Calculated properties

r2SCAN on HSE06 geometries predicts that a substitutional nickel impurity at the lanthanum site in hexagonal lanthanum oxide (-1 charge state, spin-1, near-C_3v symmetry) has a combined contribution of all lanthanum atoms to the net spin magnetisation of 0.01 electrons, a combined contribution of all nickel atoms to the net spin magnetisation of 1.71 electrons and a combined contribution of all oxygen atoms to the net spin magnetisation of 0.28 electrons.